Simulation summary

Task: estimate the vdW-DF-cx result for tetragonal LaIr2B2C (No. 139) (remark: doubtful: it includes the strain energy of another functional's geometry).
Answer: formation energy -0.60 eV atom⁻¹

Task: estimate the HSE result for rhombohedral Ti-Ni compound Ti6Ni7 (No. 166) (remark: doubtful: it includes the strain energy of another functional's geometry).
Answer: formation energy -0.27 eV atom⁻¹

Q: What does PET-MAD-S 1.6 (machine-learned potential) give for monoclinic Cd4Sn2SeS7 (No. 6)?
A: The formation energy is -0.66 eV atom⁻¹.

Q: What does r²SCAN give for tetragonal Ta-Ti-W-Mo compound Ta2Ti5WMo4 (No. 139)?
A: The formation energy is -0.05 eV atom⁻¹.

Task: estimate the GGA-PBEsol result for triclinic Sc3In3Sb2Te4 (No. 2).
Answer: formation energy -0.65 eV atom⁻¹

Task: estimate the vdW-DF result for monoclinic In-Sn compound In8Sn3 (No. 12) (remark: doubtful: it includes the strain energy of another functional's geometry).
Answer: formation energy 0.10 eV atom⁻¹

Q: What does GGA-PBEsol give for orthorhombic MgZnGeO4 (No. 74)?
A: The formation energy is -2.03 eV atom⁻¹.

Q: What does GGA-PBEsol give for monoclinic Cd6Zn4Se2TeS7 (No. 6)?
A: The formation energy is -0.58 eV atom⁻¹.